Simulation summary

Q: What does HSE06 give for the Mg-Y-In compound Mg2Y3In (P-3m1) (remark: without LO-TO splitting)?
A: The highest Γ-point phonon frequency is 231 cm^-1.

Task: estimate the r2SCAN result for the Sc-Ru-Cu compound Sc3RuCu2 (P4/mmm).
Answer: average volume per atom 16.8 Å3/atom